Computed values

An H atom (neighbours In at 1.92 Å (which has 4 O), In at 2.03 Å (4 O); nearest O at 2.63 and 2.65 Å) at an O vacancy holding one H (charge +1; as H on metal; the missing O was bonded to 3 In and 1 Zn; nearest metals In at 2.1 Å, Zn at 2.4 Å, In at 2.6 Å, In at 2.7 Å and In at 3.0 Å) in amorphous In-Zn oxide (In:Zn = 2:1) was studied in r²SCAN (remark: such values missed their lab check, which had only other elements; a learned potential made the glass; includes a lasting rearrangement of the glass), where its C_Q(²H) equals 0.043 MHz and its asymmetry η_Q of the quadrupole coupling tensor equals 0.42.
Within LAK on r2SCAN geometries, an H atom (of a hydroxyl; nearest O at 0.996 and 1.77 Å; its O has Ga at 1.86 Å (which has 5 O), In at 2.24 Å (6 O)) at interstitial H (charge +1; as a hydroxyl; nearest metals Ga at 2.4 Å, In at 2.6 Å, In at 2.8 Å, In at 2.9 Å and Zn at 3.2 Å) in a-In–Ga–Zn–O with cation ratio In:Ga:Zn = 10:1:1 (remark: such values missed their lab check, which had only other elements; a learned potential made the glass; includes a lasting rearrangement of the glass) is found to have a C_Q(²H) of 0.200 MHz and an asymmetry η_Q of the quadrupole coupling tensor of 0.07.